{"compound": "amorphous In₂O₃ (a-In₂O₃)", "system": "In atom (bonded to 5 O at 2.04 to 2.36 Å), defect-free, quenched sample 3", "method": "r2SCAN", "remark": "such values missed their lab check, which had only other elements; a learned potential made the glass", "quadrupole coupling C_Q of ¹¹⁵In [MHz]": 85, "field-gradient asymmetry η": 0.62}
{"compound": "amorphous InGaZnO₄ (a-InGaZnO₄)", "system": "In atom (bonded to 6 O at 2.03 to 2.26 Å), defect-free, quenched sample 5", "method": "LAK on r²SCAN geometries", "remark": "such values missed their lab check, which had only other elements; a learned potential made the glass", "quadrupole coupling C_Q of ¹¹⁵In [MHz]": -205}
{"compound": "amorphous In-Ga-Zn oxide (In:Ga:Zn = 1:2:1)", "system": "In atom (bonded to 6 O; 3.65 Å from the defect) at an O vacancy holding one H (charge -1; as H on metal; the missing O was bonded to 1 In and 2 Ga; nearest metals In at 1.6 Å, Ga at 1.7 Å, Ga at 2.0 Å, Zn at 3.4 Å and In at 3.8 Å)", "method": "r2SCAN", "remark": "such values missed their lab check, which had only other elements; a learned potential made the glass; metals trap two of the electrons, and in HSE06 such forms are almost never as stable as charge +1", "quadrupole coupling C_Q of ¹¹⁵In [MHz]": 200, "field-gradient asymmetry η": 0.37}
{"compound": "a-InGaO (In:Ga = 1:2)", "system": "In atom (bonded to 5 O; 3.89 Å from the defect) at an O vacancy holding one H (charge -1; as H on metal; the missing O was bonded to 4 In; nearest metals In at 2.0 Å, In at 2.1 Å, In at 2.2 Å, In at 2.8 Å and Ga at 3.3 Å)", "method": "LAK on r²SCAN geometries", "remark": "such values missed their lab check, which had only other elements; a learned potential made the glass; metals trap two of the electrons, and in HSE06 such forms are almost never as stable as charge +1", "quadrupole coupling C_Q of ¹¹⁵In [MHz]": -135}
{"compound": "a-InZnO (In:Zn = 1:1)", "system": "In atom (bonded to 6 O; 3.58 Å from the defect) at interstitial H (charge -1; as H on metal; nearest metals In at 1.8 Å, Zn at 2.3 Å, Zn at 2.6 Å, Zn at 2.7 Å and In at 3.2 Å)", "method": "LAK on r²SCAN geometries", "remark": "such values missed their lab check, which had only other elements; a learned potential made the glass; usually not the lowest form at this charge", "quadrupole coupling C_Q of ¹¹⁵In [MHz]": 118}
{"compound": "amorphous In-Ga-Zn oxide (In:Ga:Zn = 1:3:2)", "system": "In atom (bonded to 5 O; 3.51 Å from the defect) at an O vacancy (charge 0; the missing O was bonded to 1 In and 2 Ga; nearest metals Ga at 1.5 Å, Ga at 1.6 Å, In at 2.7 Å, Zn at 3.3 Å and In at 3.5 Å)", "method": "r2SCAN", "remark": "such values missed their lab check, which had only other elements; a learned potential made the glass", "quadrupole coupling C_Q of ¹¹⁵In [MHz]": -219, "field-gradient asymmetry η": 0.75}
{"compound": "amorphous mixed oxide of indium, gallium and zinc in the atomic proportions 4:2:3", "system": "In atom (bonded to 6 O at 2.09 to 2.28 Å), defect-free, quenched sample 5", "method": "r2SCAN", "remark": "such values missed their lab check, which had only other elements; a learned potential made the glass", "quadrupole coupling C_Q of ¹¹⁵In [MHz]": 171, "field-gradient asymmetry η": 0.33}
{"compound": "amorphous In-Ga oxide (In:Ga = 3:1)", "system": "In atom (bonded to 6 O at 2.08 to 2.34 Å) (the higher in coupling of 2 such), defect-free, quenched sample 4", "method": "r2SCAN", "remark": "such values missed their lab check, which had only other elements; a learned potential made the glass", "quadrupole coupling C_Q of ¹¹⁵In [MHz]": 157, "field-gradient asymmetry η": 0.72}
{"compound": "amorphous mixed oxide of indium, gallium and zinc in the atomic proportions 3:1:2", "system": "In atom (bonded to 5 O at 2.03 to 2.49 Å), defect-free, quenched sample 3", "method": "r²SCAN with semicore states", "remark": "such values missed their lab check, which had only other elements; a learned potential made the glass", "quadrupole coupling C_Q of ¹¹⁵In [MHz]": 225}
{"compound": "amorphous mixed oxide of indium, gallium and zinc in the atomic proportions 3:1:1", "system": "In atom (bonded to 6 O; 3.74 Å from the defect) at an O vacancy holding one H (charge -1; as H on metal; the missing O was bonded to 3 In; nearest metals In at 1.8 Å, In at 1.9 Å, In at 2.1 Å, Ga at 3.5 Å and In at 3.7 Å)", "method": "HSE06 on r²SCAN geometries", "remark": "such values missed their lab check, which had only other elements; a learned potential made the glass; it may ionize in a larger cell; metals trap two of the electrons, and in HSE06 such forms are almost never as stable as charge +1", "quadrupole coupling C_Q of ¹¹⁵In [MHz]": -133}
{"compound": "amorphous In-Ga-Zn oxide (In:Ga:Zn = 1:1:2)", "system": "In atom (bonded to 5 O; 3.24 Å from the defect) at interstitial H (charge -1; as H on metal; nearest metals Ga at 1.6 Å, Zn at 2.1 Å, Zn at 3.0 Å, In at 3.2 Å and Zn at 3.3 Å)", "method": "LAK on r²SCAN geometries", "remark": "such values missed their lab check, which had only other elements; a learned potential made the glass; usually not the lowest form at this charge; includes a lasting rearrangement of the glass", "quadrupole coupling C_Q of ¹¹⁵In [MHz]": -210}
{"compound": "amorphous In-Ga-Zn oxide (In:Ga:Zn = 5:1:6)", "system": "In atom (bonded to 5 O; 2.72 Å from the defect) at interstitial H (charge +1; as a hydroxyl; nearest metals Zn at 2.5 Å, In at 2.6 Å, In at 2.7 Å, In at 3.1 Å and Ga at 3.2 Å)", "method": "HSE06 on r²SCAN geometries", "remark": "such values missed their lab check, which had only other elements; a learned potential made the glass", "quadrupole coupling C_Q of ¹¹⁵In [MHz]": -210}